Simulation summary

compound; system; functional; remark; average Bader charge on the bonded Si neighbours prior to recoil [e]
Si(100)-(2×1), with one H on each dimer atom, then modified (H replaced by I: 6.8 per nm²); recoil ejection of I from the surface, kick along the outward normal to the I atom, which has 1 I-Si bond to the surface and is outermost, 1.18 nm² cell at 0 K; r²SCAN; Bader's method divides the host's own bonds unreliably; 0.45